Computed values

## Co2Si in Pnma, randomly placed Si atoms on Co sites, 3.1 per 100 lattice sites, or 5% of the Co sites, begun with parallel moments
DFT (PBEsol) results
shortest distance from Si to the nearest Si: 2.33 Å
shortest distance from Si to the nearest Co: 2.15 Å
shortest distance from Co to the nearest Co: 2.39 Å

## Ni2Si in Pnma, randomly placed Ni atoms on Si sites, 6.2 per 100 lattice sites, or 19% of the Si sites, begun with parallel moments
DFT (PBEsol) results
shortest distance from Si to the nearest Si: 2.79 Å
shortest distance from Si to the nearest Ni: 2.24 Å
shortest distance from Ni to the nearest Ni: 2.33 Å